Simulation summary

We ran DFT (r2SCAN) on the (201) surface of AgBiCu15Ga8Al7Te32 [P-4] and found that its γ_surf is 0.4 J m⁻².
When the Ni6IrZn3Al2 (02-1) surface [P1] (spin polarisation off) is calculated with DFT (r2SCAN), the γ_surf is 1.9 J m⁻².
When Ni2AlTaO6 [R3] is calculated with r²SCAN+U, the E_f is -2.4 eV per atom.
We ran DFT (r2SCAN) on HfZrTiSi4SbSe [Amm2] and found that its shear modulus of elasticity is 87 GPa and its Young's modulus of elasticity is 206 GPa.
We ran r²SCAN, without spin-orbit coupling, over all directions on Be4ZrN4 [P4/nbm] and found that its effective mass of electrons is 1.17 m_e.
When Al2TaN4H2 [R-3m] is calculated with DFT (r2SCAN), the calculated VBM–CBM gap is 0.0 eV.
When K2MgSi [P63/mmc] is calculated with DFT (r2SCAN), the mass density is 1.68 g cm⁻³, the crystal binding energy relative to isolated atoms is 2.00 eV per atom and the N(EF) is 0.006 per eV per atom.
When Pt10As3Te17 [Pm] (spin polarisation off) is calculated with DFT (r2SCAN), the volume per atom is 25 Å³ per atom.